First-principles data

ZnN2H4Te (#4)
functional: r2SCAN+rVV10
mh* (DOS): 1.8 m_e
NV (300 K): 5.8e+19 cm⁻³
valence-band separation Ev1 − Ev2: 0.61 eV

In(NH3)F3 (#39)
functional: r2SCAN+rVV10
mh* (DOS): 7.7 m_e
NV (300 K): 5.4e+20 cm⁻³
valence-band separation Ev1 − Ev2: 0.15 eV

MgICl (#11)
functional: r2SCAN+rVV10
mh* (DOS): 2.6 m_e
NV (300 K): 1.1e+20 cm⁻³
valence-band separation Ev1 − Ev2: 0.38 eV

C26H22N4O10Zn2 (#2)
functional: r2SCAN+rVV10
mh* (DOS): 8.1 m_e
NV (300 K): 5.8e+20 cm⁻³
valence-band separation Ev1 − Ev2: 0.22 eV